First-principles data

formula & case & theory & remark & short lattice constant of the pseudocubic cell [Å] & middle pseudocubic lattice parameter [Å] & longest edge of the pseudocubic cell [Å] \\
\hline
P42/nmc-phase ZrO$_{2}$ (tetragonal) & lattice-matched to the polar phase's (001) plane under 0% biaxial strain, in its own preferred orientation by energy & GGA-PBEsol & not checked against measurements & 5.051 & 5.064 & 5.257 \\
Hf$_{0.5}$Zr$_{0.5}$O$_{2}$ in the antipolar orthorhombic phase, space group Pbca (No. 61) & Hf$_{16}$Zr$_{16}$O$_{64}$ SQS supercell, one configuration, matched to the polar phase's (001) plane at -1% biaxial strain, own lowest-energy orientation & DFT-LDA & not checked against measurements & 4.947 & 5.042 & 5.146 \\
monoclinic ZrO$_{2}$, space group P21/c, doped with cadmium (9.38% of cation sites) and containing 4.69% compensating oxygen vacancies & zero pressure, one Zr$_{29}$Cd$_{3}$O$_{61}$ SQS & DFT-LDA & not checked against measurements & 5.120 & 5.142 & 5.266 \\
tetragonal Hf$_{0.5}$Zr$_{0.5}$O$_{2}$:La,Ta (P42/nmc, 6.25% La and 6.25% Ta relative to all cations) & Hf$_{14}$Zr$_{14}$La$_{2}$Ta$_{2}$O$_{64}$ SQS supercell, one configuration, matched to the polar phase's (001) plane at 0% biaxial strain, own lowest-energy orientation & GGA-PBEsol & not checked against measurements; the tetragonal cell is distorted, and is tetragonal only on average & 5.072 & 5.098 & 5.263 \\
monoclinic Hf$_{0.5}$Zr$_{0.5}$O$_{2}$, space group P21/c, doped with terbium (12.5% of cation sites) and containing 3.12% compensating oxygen vacancies & zero pressure, one Hf$_{14}$Zr$_{14}$Tb$_{4}$O$_{62}$ SQS & GGA-PBEsol & not checked against measurements & 5.163 & 5.217 & 5.314 \\
Si-alloyed polar Pca2₁ HfO$_{2}$ with Si on 6.25% of cation sites & Hf$_{30}$Si$_{2}$O$_{64}$ SQS supercell, one configuration, matched to the polar phase's (001) plane at -1% biaxial strain, own lowest-energy orientation & GGA-PBEsol & not checked against measurements & 4.938 & 5.045 & 5.212 \\
tetragonal Hf$_{0.5}$Zr$_{0.5}$O$_{2}$:La,Ta (P42/nmc, 3.12% La and 3.12% Ta relative to all cations) & zero pressure, one Hf$_{15}$Zr$_{15}$LaTaO$_{64}$ SQS & GGA-PBEsol & not checked against measurements & 5.072 & 5.077 & 5.195 \\
tetragonal (P42/nmc) HfO2 with Ce on 12.5% of the cation sites, with the dopants clustered on neighbouring sites & stress-free, Hf28Ce4O64 cell & r2SCAN meta-GGA & the tetragonal cell is distorted, and is tetragonal only on average & 5.111 & 5.142 & 5.259 \\
monoclinic (P21/c) ZrO2 with Sn on 3.12% of the cation sites and uncompensated vacancies on 3.12% of the O sites & stress-free, one quasi-random Zr31SnO62 cell & r2SCAN meta-GGA & not checked against measurements & 5.153 & 5.204 & 5.351 \\
P42/nmc HfO$_{2}$ with 12.5 cation% Si layered plane by plane into adjacent cation planes normal to the polar phase's b-axis & relaxed lattice, Hf$_{28}$Si$_{4}$O$_{64}$ simulation cell & DFT-LDA & not checked against measurements & 4.922 & 5.024 & 5.030 \\
monoclinic HfO$_{2}$, space group P21/c, doped with ytterbium (12.5% of cation sites) and containing 3.12% compensating oxygen vacancies & zero pressure, one Hf$_{28}$Yb$_{4}$O$_{62}$ SQS & HSE06 hybrid DFT & not checked against measurements & 5.179 & 5.186 & 5.333 \\
monoclinic (P21/c) ZrO2 with Ba on 6.25% of the cation sites and compensating vacancies on 3.12% of the O sites & clamped to the polar phase's (001) plane at -2% biaxial strain, in its own lowest orientation, one quasi-random Zr30Ba2O62 cell & DFT-LDA & not checked against measurements & 4.911 & 5.149 & 5.328 \\
ZrO$_{2}$:Ca (Pca2₁, 3.12% cation-site substitution, 1.56% of O sites vacant for charge balance) & Zr$_{31}$CaO$_{63}$ SQS supercell, one configuration, matched to the polar phase's (111) plane at 0% biaxial strain, own lowest-energy orientation & r2SCAN meta-GGA & not checked against measurements & 5.078 & 5.116 & 5.288 \\
monoclinic (P21/c) ZrO2 with Be on 3.12% of the cation sites and compensating vacancies on 1.56% of the O sites & clamped to the polar phase's (111) plane at +2% biaxial strain, in its own lowest orientation, one quasi-random Zr31BeO63 cell & r2SCAN+rVV10 & not checked against measurements & 4.965 & 5.139 & 5.341 \\
tetragonal (P42/nmc) ZrO2 with Si on 3.12% of the cation sites and uncompensated vacancies on 3.12% of the O sites & stress-free, one quasi-random Zr31SiO62 cell & GGA-PBEsol & not checked against measurements & 5.059 & 5.060 & 5.142 \\
antipolar orthorhombic (Pbca) HfO2 with Zr on 50% of the cation sites, with the dopants filling adjacent cation planes in turn, normal to the polar phase's a axis & relaxed lattice, Hf$_{16}$Zr$_{16}$O$_{64}$ simulation cell & GGA-PBEsol & - & 5.006 & 5.058 & 5.234 \\
monoclinic ZrO$_{2}$, space group P21/c, doped with lutetium (6.25% of cation sites) and containing 1.56% compensating oxygen vacancies & Zr$_{30}$Lu$_{2}$O$_{63}$ SQS supercell, one configuration, matched to the polar phase's (001) plane at -2% biaxial strain, own lowest-energy orientation & r2SCAN meta-GGA & not checked against measurements & 4.981 & 5.183 & 5.409 \\
antipolar orthorhombic (Pbca) Hf0.5Zr0.5O2 with Ti on 6.25% of the cation sites & clamped to the polar phase's (001) plane at -3% biaxial strain, in its own lowest orientation, one quasi-random Hf15Zr15Ti2O64 cell & r2SCAN+rVV10 & not checked against measurements & 4.868 & 5.086 & 5.262 \\
Hf$_{0.25}$Zr$_{0.75}$O$_{2}$ in the antipolar orthorhombic phase, space group Pbca (No. 61) & zero pressure, one Zr$_{24}$Hf$_{8}$O$_{64}$ SQS & r2SCAN meta-GGA & - & 5.035 & 5.089 & 5.260 \\
Hf$_{0.5}$Zr$_{0.5}$O$_{2}$:Ga (Pca2₁, 6.25% cation-site substitution, 1.56% of O sites vacant for charge balance) & Hf$_{15}$Zr$_{15}$Ga$_{2}$O$_{63}$ SQS supercell, one configuration, matched to the polar phase's (001) plane at +1% biaxial strain, own lowest-energy orientation & GGA-PBEsol & not checked against measurements & 4.998 & 5.073 & 5.288 \\
monoclinic Hf$_{0.5}$Zr$_{0.5}$O$_{2}$, space group P21/c, doped with samarium (6.25% of cation sites) and containing 1.56% compensating oxygen vacancies & zero pressure, one Hf$_{15}$Zr$_{15}$Sm$_{2}$O$_{63}$ SQS & DFT-LDA & not checked against measurements & 5.112 & 5.171 & 5.267 \\
silicon-doped Hf$_{0.5}$Zr$_{0.5}$O$_{2}$, antipolar orthorhombic phase (Pbca), dopant concentration 9.38% of cation sites & zero pressure, one Zr$_{15}$Hf$_{14}$Si$_{3}$O$_{64}$ SQS & GGA-PBEsol & not checked against measurements & 4.982 & 5.065 & 5.177 \\
polar orthorhombic (Pca21) HfO2 with Al on 6.25% of the cation sites and compensating vacancies on 1.56% of the O sites & clamped to the polar phase's (001) plane at -3% biaxial strain, in its own lowest orientation, one quasi-random Hf30Al2O63 cell & GGA-PBEsol & not checked against measurements & 4.848 & 5.062 & 5.273 \\
tetragonal HfO$_{2}$:Gd,Nb (P42/nmc, 3.12% Gd and 3.12% Nb relative to all cations) & zero pressure, one Hf$_{30}$GdNbO$_{64}$ SQS & HSE06 hybrid DFT & not checked against measurements & 5.068 & 5.072 & 5.204 \\